Computed values

Q: What does scalar-relativistic Hartree-Fock give for an isolated neutral Pd–Ag atom pair (state: lowest found, energy reference: free atoms) (remark: not checked against measurements)?
A: The E_int at R = 2.4 Å is -0.067 eV.

Task: estimate the r2SCAN+rVV10 result for the etch step *AlBr + *Br → AlBr2(g) (the Al is an adatom, and takes Br from the terrace) on NiAl(110) with 4.3 Br per nm² on its terrace (0.92 nm² cell) (remark: not checked against measurements).
Answer: activation energy E_a 0.03 eV and activation energy of the reverse reaction, measured from the adsorbed products 0.25 eV

Q: What does r2SCAN ΔSCF on r2SCAN+rVV10 geometries give for a Si atom (in C3H9Si; bonded to 3 C, and to O of the surface) of reacted SiMe3(OMe) (split into C3H9Si (on O) and CH3O (on Hf)) on HfO₂(1̄11) (monoclinic, hydroxylated, 2.3 terminal OH nm⁻² + 2.3 bridging OH nm⁻²) (0.76 nm⁻² coverage) (remark: its lab check passed, but had no case like this; other products may be lower)?
A: The E_B(Si 2p3/2) (adsorbate-free surface E_vac = 0, calibrated to one experimental line) is 106.21 eV.

Task: estimate the optB88-vdW//rev-vdW-DF2 result for SiH₂Cl_ads → SiHCl_ads + H_ads on silicon-terminated tetragonal WSi₂(112) (remark: the same calculation in rev-vdW-DF2 missed its lab check).
Answer: forward barrier E_a,fwd, referenced to the adsorbed reactant 0.57 eV